Computed values

crystal; space group; system; method; result
4H-SiC; P63mc; K on C's site, on the 2b site with 4 Si neighbours at a mean 1.88 Å; hybrid DFT (HSE06); "nearest-neighbour K–Si distance, charge state -1 2.69 Å; potassium displacement from the lattice site in the -1 charge state 0.05 Å; nearest-neighbour K–Si distance, charge state -2 2.70 Å; potassium displacement from the lattice site in the -2 charge state 0.06 Å"
zinc-blende Ge0.5Si0.5; -; K substituting for Ge (KGe); DFT (r2SCAN); "nearest-neighbour K–Si distance, charge state -1 2.78 Å; potassium displacement from the lattice site in the -1 charge state 1.40 Å"